First-principles data

DFT (PBEsol) run on Pt2Al (#62), tin substituting for platinum (site 1 of 2), sublattice concentration 1/16 finished: DOS within ~0.4 eV of E_F = 0.308 states/eV per atom
TM run on BiRhBr6 (#5), nanosheet, thickness 1 layer finished: calculated electronic band gap = 1.8 eV
r2SCAN meta-GGA run on AgCuSnTe3 (#11), neutral hydrogen in an interstitial position, supercell of 24 atoms finished: DOS within ~0.4 eV of E_F = 0.351 states/eV per atom
DFT (PBEsol) run on ScAuAg (#123) finished: elastic tensor component C33 = 223.7 GPa, elastic tensor component C44 = 58.26 GPa, Poisson's ratio (Voigt–Reuss–Hill average) = 0.320
SevenNet-0 (machine-learned potential) run on hexagonal digallium trisulfide, carbon substituting for sulfur (site 3 of 3), sublattice concentration 1/18 finished: substitution energy E_sub = 5.0 eV
r2SCAN+D3(BJ) run on MgPSe3 (#148), nanosheet, 3-layer slab finished: cleaving energy = 0.3 J/m2
SevenNet-l3i5 (machine-learned potential) run on SrBaCdPbTe4 (P-1) finished: formation energy from the elements = -1.0 eV per atom
DFT (PBEsol) run on BaMg2FeH8 (10-10) surface (#164), 3.9-Å-thick slab finished: ionization potential = 3.7 eV
r2SCAN meta-GGA run on Ca4YSe5 (110) surface (#87), 13.0-Å-thick slab finished: work function Φ = 2.0 eV
r2SCAN meta-GGA run on CoMnS3 (100) surface (#11), 11.3-Å-thick slab finished: DOS within ~0.2 eV of E_F = 0.260 states/eV per atom, spin polarisation in the vicinity of the Fermi level = 99.55 %, maximum spin magnetic moment on a single atom = 3.743 μB
HSE06 hybrid DFT run on Mg2Rh4SnGe (#123), neutral magnesium-on-tin antisite, supercell of 32 atoms finished: DOS within ~0.4 eV of E_F = 0.166 states/eV per atom
SCAN+rVV10 run on Mg5Ta3N8 (#166) finished: DOS within ~0.4 eV of E_F = 0.153 states/eV per atom
HSE06 hybrid DFT run on In3GaP4 (#115), germanium substituting for gallium, sublattice concentration 1/4 (remark: doubtful: it includes the strain energy of another functional's geometry) finished: substitution energy E_sub = 1.7 eV
PET-OMAD-S (machine-learned potential) run on La8CuSn2 (P-1) finished: bulk modulus K = 45 GPa
r2SCAN meta-GGA run on AuTlS2 (#127) finished: formation energy from the elements = -0.3 eV per atom
SOGGA run on CuGa2AsSe2 (#36) (remark: doubtful: it includes the strain energy of another functional's geometry) finished: formation energy from the elements = -0.3 eV per atom
DFT-LDA run on La5SnGe2 (#69), neutral oxygen in an interstitial position, relative to the pure elements, supercell of 32 atoms (remark: doubtful: it includes the strain energy of another functional's geometry) finished: energy of formation = -6.3 eV
DFT-LDA run on Mg2Zn3S5 (100) surface (#44), 3.9-Å-thick slab (remark: doubtful: it includes the strain energy of another functional's geometry) finished: surface energy σ = 0.6 J/m2
rVV10 run on HfZr3Se8 (#166), nanosheet, 3-layer slab finished: conduction band minimum below the vacuum level = 5.4 eV
SevenNet-0 (machine-learned potential) run on EuHBr (europium hydride bromide) (#129), (100)-oriented surface, 4.1-Å-thick slab finished: surface energy σ = 0.2 J/m2
rVV10 run on Sc3Co2In4 (#174), iron substituting for cobalt (6-fold site), sublattice concentration 1/6 finished: DOS within ~0.4 eV of E_F = 0.669 states/eV per atom, spin polarisation in the vicinity of the Fermi level = -16.70 %, total spin moment m_s of the cell = 2.009 μB, maximum spin magnetic moment on a single atom = 2.032 μB
DFT (PBEsol) run on TiW2 (100) surface (#139), 11.0-Å-thick slab finished: DOS within ~0.2 eV of E_F = 1.021 states/eV per atom
r2SCAN+rVV10 run on CoCu2Al3 (11-20) surface (#156), 4.1-Å-thick slab finished: work function Φ = 4.3 eV
DFT (PBEsol) run on RbCo2Se2 (I4/mmm), Te substituting for Se, 1 in 10 finished: substitution energy E_sub = 0.6 eV